DFT results

Crystal & System & Method & Remark & Polar displacement at the film centre normalised to bulk, projected on the bulk polarisation direction [%] & Size of the in-plane polar shift between the cation and anion sublattices in the middle of the film [Å] & Polar displacement of cations relative to anions at the film center, toward the positive surface [Å] \\
\hline
wurtzite ZnO (0001) slab model (space group P63mc, 6 cation layers, no substrate) & 2×2 supercell, 3 OH⁻ adsorbed on the positive surface and as many H⁺ on the negative surface per 36 Å² cell & r2SCAN+rVV10 & not checked against measurements & 115 & 0.000 & 0.718 \\